Simulation summary

## TlPbTeBr [Cmcm]
r²SCAN+rVV10 results
net spin moment: 0.00 μB/atom

## BiHg3S4Cl [P6_3mc]
r2SCAN results
net spin moment: 0.00 μB/atom

## Li3Au(OH)2 [Pmmn]
r²SCAN+D4 results
net spin moment: 0.00 μB/atom

## NaCaBO3 [C2/c]
r2SCAN results
net spin moment: 0.00 μB/atom

## CuBe2BS4 [Pmn21]
r2SCAN results
net spin moment: 0.00 μB/atom

## NaIrCdH6 [F-43m]
r2SCAN results
net spin moment: 0.00 μB/atom

## Mg2Cu3Si [P63/mmc]
r2SCAN results
net spin moment: 0.00 μB/atom

## ordered Rb0.5Na1.5Hg [P6/mmm]
r2SCAN results
net spin moment: 0.00 μB/atom